Computed values

Task: estimate the DFT (r2SCAN) result for orthorhombic Mg2Au8Sn (Immm, no. 71).
Answer: plasma frequency 5.73 eV, rms Fermi velocity 8.97 ×10⁵ m/s, resistivity times mean free path 14.2 ×10⁻¹⁶ Ω m², lowest plasma frequency 4.75 eV, highest plasma frequency 6.21 eV and resistivity times mean free path along best axis 12.4 ×10⁻¹⁶ Ω m²